Formula & Symmetry & Case & Method & Remark & Result \\
\hline
Hf$_4$Te$_5$S & C2/m & - & r2SCAN meta-GGA & - & density of states within about 0.2 eV of the Fermi level 0.307 states/eV per atom \\
γ-Cu3Sn & Fm-3m & - & DFT-LDA & - & density of states within about 0.2 eV of the Fermi level 0.214 states/eV per atom; mean Fermi velocity 12.31 10⁵ m/s \\
Pd$_6$In$_2$BiSb & P$\bar{6}$m2 & - & GGA-PBEsol & - & density of states within about 0.2 eV of the Fermi level 0.505 states/eV per atom \\
La$_4$PdAg$_3$ & Pmm2 & - & GGA-PBEsol & - & density of states within about 0.2 eV of the Fermi level 0.987 states/eV per atom \\
Mo2Ru3 & P3m1 & +1.5% uniaxial strain along [0001], other dimensions held & GGA-PBEsol & - & density of states within about 0.2 eV of the Fermi level 0.926 states/eV per atom; energy relative to the unstrained cell 5.303 meV/atom; uniaxial stress, positive in tension 8.146 GPa \\
UCuP$_2$ & I4/mmm & +4.5% biaxial strain in the (001) plane & PBEsol+SOC & doubtful & density of states within about 0.2 eV of the Fermi level 1.423 states/eV per atom; largest spin moment on one atom 0.655 μB; largest orbital moment on one atom, in size 0.967 μB \\
Ru$_6$CoRh & Pm$\bar{3}$ & - & r2SCAN meta-GGA & - & density of states within about 0.2 eV of the Fermi level 1.113 states/eV per atom; spin polarisation near the Fermi level -10.78 %; largest spin moment on one atom 1.778 μB \\
AgSnGe2Te4 & P2/m & -0.75% uniaxial strain along [010] & TM & - & density of states within about 0.2 eV of the Fermi level 0.441 states/eV per atom \\
Nb2Co & P-3m1 & - & vdW-DF-C09 & - & density of states within about 0.2 eV of the Fermi level 0.956 states/eV per atom; spin polarisation near the Fermi level 28.78 %; largest spin moment on one atom 0.946 μB \\
Ti$_6$Y$_2$N & P$\bar{3}$m1 & on the lattice of Ti6In2N & TM & doubtful: the average over energy may be far from the value at the Fermi level itself, and can even change the other way & density of states within about 0.2 eV of the Fermi level 1.036 states/eV per atom \\
NbZrB2 & Amm2 & - & SCAN & - & density of states within about 0.2 eV of the Fermi level 0.345 states/eV per atom; mean Fermi velocity 5.116 10⁵ m/s \\
ScAl$_2$Ga$_6$ & P6/mmm & - & vdW-DF3-opt2 & - & density of states within about 0.2 eV of the Fermi level 0.467 states/eV per atom \\
La$_4$O$_3$ & I4/mmm & -1% biaxial strain in the (001) plane & optB88-vdW & - & density of states within about 0.2 eV of the Fermi level 0.673 states/eV per atom \\
Cd2HgSSe2 & P-3m1 & - & HSE06 hybrid DFT & - & density of states within about 0.2 eV of the Fermi level 0.160 states/eV per atom \\
Sn$_2$Te$_3$ & R$\bar{3}$m & +1.5% biaxial strain in the (0001) plane & optB88-vdW & - & density of states within about 0.2 eV of the Fermi level 0.531 states/eV per atom \\
Ag3Pd3InSb & Imm2 & -2.4% biaxial strain in the (010) plane & r2SCAN meta-GGA & - & density of states within about 0.2 eV of the Fermi level 0.364 states/eV per atom; energy relative to the unstrained cell 12.54 meV/atom; mean in-plane stress, positive in tension -4.866 GPa \\
PdCu & Pmmn & on the lattice of PdAg & HSE06 hybrid DFT & - & density of states within about 0.2 eV of the Fermi level 0.253 states/eV per atom; mean Fermi velocity 8.441 10⁵ m/s; shear modulus (Hill average) 22.51 GPa; Young's modulus (Hill average) 58.03 GPa; Poisson's ratio (Hill average) 0.289; longitudinal speed of sound in a polycrystal 2.953 km/s \\
V$_5$Tl & Cmmm & - & GGA-PBEsol & - & density of states within about 0.2 eV of the Fermi level 0.763 states/eV per atom; shear modulus (Hill average) 77.13 GPa; Young's modulus (Hill average) 201.5 GPa; Poisson's ratio (Hill average) 0.306; longitudinal speed of sound in a polycrystal 5.583 km/s; transverse speed of sound in a polycrystal 2.950 km/s \\
Ir$_2$SnB$_2$ & I4/mmm & - & OFR2 & - & density of states within about 0.2 eV of the Fermi level 0.297 states/eV per atom \\
TiCoC$_2$ & P4/nmm & - & DFT-LDA & - & density of states within about 0.2 eV of the Fermi level 0.567 states/eV per atom \\
Fe$_2$Co$_4$Si$_3$Ge & Pmm2 & -2% uniaxial strain along [001] & r2SCAN meta-GGA & - & density of states within about 0.2 eV of the Fermi level 0.590 states/eV per atom; spin polarisation near the Fermi level -24.87 %; largest spin moment on one atom 2.555 μB \\
Hg$_2$Mn$_2$SeTe$_3$ & P3m1 & - & r2SCAN meta-GGA & - & density of states within about 0.2 eV of the Fermi level 0.040 states/eV per atom; spin polarisation near the Fermi level 59.99 %; largest spin moment on one atom 4.449 μB \\
Pd$_2$FeCo & Imm2 & - & r2SCAN meta-GGA & doubtful: it relaxed to a cell whose proportions differ from the given one's by over 8% & density of states within about 0.2 eV of the Fermi level 0.662 states/eV per atom; mean Fermi velocity 3.222 10⁵ m/s; spin polarisation near the Fermi level -65.51 %; largest spin moment on one atom 3.320 μB; orbital moment of the most magnetic element 0.048 μB \\
SnAsSe$_2$ & P2$_1$/m & on the lattice of SnSbSe2 & GGA-PBEsol & - & density of states within about 0.2 eV of the Fermi level 0.242 states/eV per atom \\
V$_2$WSiGe$_5$ & P1 & -2.4% uniaxial strain along [010] & GGA-PBEsol & - & density of states within about 0.2 eV of the Fermi level 0.510 states/eV per atom; energy relative to the unstrained cell 7.815 meV/atom; uniaxial stress, positive in tension -7.407 GPa \\
BaHgGe & P6$_3$/mmc & - & GGA-PBEsol & doubtful & density of states within about 0.2 eV of the Fermi level 0.195 states/eV per atom \\
Sc2GeAt2 & R-3m & -1% biaxial strain in the (0001) plane & rev-vdW-DF2 & - & density of states within about 0.2 eV of the Fermi level 0.191 states/eV per atom; energy relative to the unstrained cell 1.889 meV/atom; mean in-plane stress, positive in tension -0.923 GPa \\
W4Ru2CoCu & Amm2 & - & GGA-PBEsol & - & density of states within about 0.2 eV of the Fermi level 0.699 states/eV per atom \\
Co$_2$NiPt$_2$ & R3m & - & AM05 & - & density of states within about 0.2 eV of the Fermi level 1.863 states/eV per atom; spin polarisation near the Fermi level -78.27 %; largest spin moment on one atom 1.943 μB \\
Ti$_2$Ni$_4$CdGa & P4/mmm & - & r2SCAN meta-GGA & - & density of states within about 0.2 eV of the Fermi level 0.970 states/eV per atom \\
CaAg$_2$Si$_2$ & I4/mmm & +2.4% biaxial strain in the (100) plane, other dimensions held & GGA-PBEsol & - & density of states within about 0.2 eV of the Fermi level 0.288 states/eV per atom; energy relative to the unstrained cell 14.08 meV/atom; mean in-plane stress, positive in tension 4.735 GPa \\
CsRb$_3$Cu$_2$Sn$_2$ & Pm & - & r2SCAN meta-GGA & - & density of states within about 0.2 eV of the Fermi level 0.678 states/eV per atom \\